Computed values

When kotulskite (PdTe) is calculated with DFT-PBEsol, the resistivity times mean free path, ρλ (in the basal plane) is 11.57 10⁻¹⁶ Ω m² and the resistivity times mean free path, ρλ (along c) is 6.826 10⁻¹⁶ Ω m².

When Mn6PbGaC2 (P4/mmm) is calculated with DFT-r2SCAN (remark: doubtful: it includes the strain energy of another functional's geometry), the formation energy is 0.01 eV/atom.

We ran DFT-PBEsol on LiScF₄ (R3̄m) (P = 2.5 GPa) and found that its volume is 10.7 Å³/atom.

When ScTaBi₂Cl₂ (P2/m) is calculated with DFT (LDA), the density of states within about 0.2 eV of the Fermi level is 0.526 states/eV per atom.

When ordered W₀.₂₅Mo₀.₇₅S₂ (Pmm2) (+2% biaxial strain parallel to (010)) is calculated with PBE+D3(BJ), the volume is 17.9 Å³/atom.

We ran rVV10 on GeSc₂Se₂Te₂ (R3̄m) and found that its density of states within about 0.2 eV of the Fermi level is 0.808 states/eV per atom.

We ran DFT-PBE on YSc2AlN4 (I4/mmm) (-3.6% uniaxial strain along [001], other dimensions held) and found that its energy relative to the unstrained cell is 22.70 meV/atom and its uniaxial stress, positive in tension is -18.45 GPa.

When ZrGa2-type TiAl₂ (+2% strain applied along the [010] axis) is calculated with WC, the density of states within about 0.2 eV of the Fermi level is 0.450 states/eV per atom.

When K₆MnO₄ (P6₃mc) is calculated with PET-OMat-S (machine-learned potential), the bulk modulus is 30 GPa.

When Sr₂TiSnO₆ (P4/mmm) (using the Ba₂TiSnO₆ cell parameters) is calculated with DFT-PBEsol, the calculated smallest direct gap is 2.790 eV.

When Cd2BeSSe2 (I-4m2) is calculated with DFT-PBE (remark: doubtful), the mean electronic relative permittivity is 6.674 and the long-wavelength refractive index (mean over directions) is 2.583.

We ran DFT-PBE on CV₂ (P3̄m1) (+0.75% biaxial strain parallel to (0001)) and found that its density of states within about 0.2 eV of the Fermi level is 0.536 states/eV per atom and its mean Fermi velocity is 2.167 10⁵ m/s.